First-principles data

Within GGA-PBE, In2PAs (R3m) (-2.4% biaxial strain in the (11-20) plane) is found to have a mean atomic volume of 27.1 Å³/atom.
tetragonal As3Ge5 (P4/mmm) (ordered P4/mmm structure with 42% unlike-atom pairs) was studied in PET-OMAD-S (machine-learned potential), where its total energy with respect to the Pm-3m-ordered phase equals 21.94 meV atom⁻¹.